Calculated properties

compound & symmetry & theory & result \\
\hline
Sc2PdGe3 & Cm & r2SCAN & unscreened plasma energy of free electrons 3.53 eV; least unscreened plasma energy over polarisations 3.29 eV; lowest plasmon 16.16 eV; sunlight absorbed by an opaque piece 41 %; daylight through a 10 nm film 20 %; width of hyperbolic range 0.00 eV \\
Pd$_{3}$Ag$_{5}$ & Cmmm, orthorhombic & r2SCAN & interband ε2 (0.5 eV) 7.8; interband ε2 (0.75 eV) 5.8; interband ε2 (1 eV) 10; interband ε2 (1.25 eV) 13; interband ε2 (1.5 eV) 14; interband ε2 (2 eV) 13 \\
C18H18AuN6NaO2S6 & P-1 & r2SCAN+rVV10 & volume 11.7 Å³/atom \\
Mg4IrBi intermetallic & C2/c, No. 15 & r2SCAN & plasma frequency 2.46 eV; rms Fermi velocity 3.84 ×10⁵ m/s; resistivity times mean free path 33.5 ×10⁻¹⁶ Ω m²; lowest plasma frequency 1.94 eV; highest plasma frequency 2.87 eV; resistivity times mean free path along best axis 26.0 ×10⁻¹⁶ Ω m² \\
FeCuZn$_{6}$ & P4/mmm, tetragonal & r2SCAN & net moment 0.00 μB/atom \\
3R-Lu$_{2}$CCl$_{2}$ & - & r2SCAN+rVV10 & distance to the next valence band 0.00 eV \\
KClF$_{4}$ & I4/mcm, tetragonal & r2SCAN shifted to the HSE06 gap & onset of direct absorption at 1 per μm 6.35 eV; theoretical onset above band gap 0.84 eV; onset of direct absorption at 10 per μm 6.49 eV; direct absorption at 589 nm 0.00 per μm; efficiency of an ideal solar cell 0.5 μm thick by direct absorption 0.0 % \\
K2MnBr5 & I4mm & HSE06 & theoretical band gap 1.11 eV \\